DFT results

gas-phase reaction HfEt4 + H2S → HfEt3(SH) + C2H6; transition-state theory on CCSD(T)//PBE0-D3(BJ) (remark: not checked against measurements; the barrier from the reactants' complex may be much higher); lg(k′/s⁻¹) at 200 °C and 100 Pa coreactant partial pressure, pseudo-first-order: 0.4; lg(k′/s⁻¹) at 300 °C and 100 Pa coreactant partial pressure, pseudo-first-order: 0.6; lg(k′/s⁻¹) at 400 °C and 100 Pa coreactant partial pressure, pseudo-first-order: 0.8
the gas-phase reaction Si2Cl6 + HF → Si(SiCl3)FCl2 + HCl; transition-state theory on ωB97M(2)//PBE0-D3(BJ) (remark: not checked against measurements; the barrier from the reactants' complex may be much higher); lg(k′/s⁻¹) at 200 °C and 100 Pa coreactant partial pressure, pseudo-first-order: -8.8; lg(k′/s⁻¹) at 300 °C and 100 Pa coreactant partial pressure, pseudo-first-order: -6.7; lg(k′/s⁻¹) at 400 °C and 100 Pa coreactant partial pressure, pseudo-first-order: -5.2
the gas-phase reaction InCp + H2O → In(OH) + CpH; transition-state theory on PBE0-D3(BJ) (remark: not checked against measurements; the saddle lies below the separated products; the barrier from the reactants' complex may be much higher); lg(k′/s⁻¹) at 200 °C and 100 Pa coreactant partial pressure, pseudo-first-order: -3.0; lg(k′/s⁻¹) at 300 °C and 100 Pa coreactant partial pressure, pseudo-first-order: -1.9; lg(k′/s⁻¹) at 400 °C and 100 Pa coreactant partial pressure, pseudo-first-order: -1.1
gas-phase reaction GaBr3 + HF → GaFBr2 + HBr; transition-state theory on ωB97M-V//PBE0-D3(BJ) (remark: not checked against measurements; the saddle lies below the separated products; the barrier from the reactants' complex may be much higher); lg(k′/s⁻¹) at 200 °C and 100 Pa coreactant partial pressure, pseudo-first-order: 0.7; lg(k′/s⁻¹) at 300 °C and 100 Pa coreactant partial pressure, pseudo-first-order: 1.2; lg(k′/s⁻¹) at 400 °C and 100 Pa coreactant partial pressure, pseudo-first-order: 1.5
gas-phase reaction SbMe3 + HF → SbMe2F + CH4; transition-state theory on r2SCAN-D4//PBE0-D3(BJ) (remark: not checked against measurements; the barrier from the reactants' complex may be much higher); lg(k′/s⁻¹) at 200 °C and 100 Pa coreactant partial pressure, pseudo-first-order: -8.6; lg(k′/s⁻¹) at 300 °C and 100 Pa coreactant partial pressure, pseudo-first-order: -6.5; lg(k′/s⁻¹) at 400 °C and 100 Pa coreactant partial pressure, pseudo-first-order: -5.0
the gas-phase reaction AlH3 + H2O → AlH2(OH) + H2; transition-state theory on ωB97M(2)//PBE0-D3(BJ) (remark: not checked against measurements; the reactants first form a complex; the barrier from the reactants' complex may be much higher); lg(k′/s⁻¹) at 200 °C and 100 Pa coreactant partial pressure, pseudo-first-order: 5.3; lg(k′/s⁻¹) at 300 °C and 100 Pa coreactant partial pressure, pseudo-first-order: 5.0; lg(k′/s⁻¹) at 400 °C and 100 Pa coreactant partial pressure, pseudo-first-order: 4.8
gas-phase reaction Si(OiPr)4 + H2O → Si(OH)(OiPr)3 + iPrOH; transition-state theory on r2SCAN-D4//PBE0-D3(BJ) (remark: not checked against measurements; the barrier from the reactants' complex may be much higher); lg(k′/s⁻¹) at 200 °C and 100 Pa coreactant partial pressure, pseudo-first-order: -7.7; lg(k′/s⁻¹) at 300 °C and 100 Pa coreactant partial pressure, pseudo-first-order: -6.1; lg(k′/s⁻¹) at 400 °C and 100 Pa coreactant partial pressure, pseudo-first-order: -4.9
gas-phase reaction MoCl6 + H2O → MoCl5(OH) + HCl; transition-state theory on ωB97M-V//PBE0-D3(BJ) (remark: not checked against measurements; the barrier from the reactants' complex may be much higher); lg(k′/s⁻¹) at 200 °C and 100 Pa coreactant partial pressure, pseudo-first-order: -3.8; lg(k′/s⁻¹) at 300 °C and 100 Pa coreactant partial pressure, pseudo-first-order: -2.5; lg(k′/s⁻¹) at 400 °C and 100 Pa coreactant partial pressure, pseudo-first-order: -1.6
gas-phase reaction Ir(EtCp)(cod) + H2O → Ir(OH)(cod) + EtCpH, cod: 1,5-cyclooctadiene; transition-state theory on CCSD(T)//PBE0-D3(BJ) (remark: not checked against measurements; the saddle lies below the separated products; the barrier from the reactants' complex may be much higher); lg(k′/s⁻¹) at 200 °C and 100 Pa coreactant partial pressure, pseudo-first-order: -14.4; lg(k′/s⁻¹) at 300 °C and 100 Pa coreactant partial pressure, pseudo-first-order: -10.2; lg(k′/s⁻¹) at 400 °C and 100 Pa coreactant partial pressure, pseudo-first-order: -8.1
gas-phase reaction TiI4 + HF → TiFI3 + HI; transition-state theory on PBE0-D3(BJ) (remark: not checked against measurements; the barrier from the reactants' complex may be much higher); lg(k′/s⁻¹) at 200 °C and 100 Pa coreactant partial pressure, pseudo-first-order: 0.1; lg(k′/s⁻¹) at 300 °C and 100 Pa coreactant partial pressure, pseudo-first-order: 0.7; lg(k′/s⁻¹) at 400 °C and 100 Pa coreactant partial pressure, pseudo-first-order: 1.2
gas-phase reaction GaBr3 + H2S → GaBr2(SH) + HBr; transition-state theory on PBE0-D3(BJ) (remark: not checked against measurements; the saddle lies below the separated products; the barrier from the reactants' complex may be much higher); lg(k′/s⁻¹) at 200 °C and 100 Pa coreactant partial pressure, pseudo-first-order: 1.5; lg(k′/s⁻¹) at 300 °C and 100 Pa coreactant partial pressure, pseudo-first-order: 1.7; lg(k′/s⁻¹) at 400 °C and 100 Pa coreactant partial pressure, pseudo-first-order: 1.8
gas-phase reaction TiF4 + NH3 → TiF3(NH2) + HF; transition-state theory on r2SCAN-D4//PBE0-D3(BJ) (remark: not checked against measurements; the saddle lies below the separated products; the barrier from the reactants' complex may be much higher); lg(k′/s⁻¹) at 200 °C and 100 Pa coreactant partial pressure, pseudo-first-order: -4.8; lg(k′/s⁻¹) at 300 °C and 100 Pa coreactant partial pressure, pseudo-first-order: -3.3; lg(k′/s⁻¹) at 400 °C and 100 Pa coreactant partial pressure, pseudo-first-order: -2.3